Simulation summary

Rb2ZrO3 (No. 63), start: r²SCAN | GW (G₀W₀@r2SCAN) | calculated band gap: 5.81 eV
AlS (No. 164) | HSE06 | calculated band gap: 2.20 eV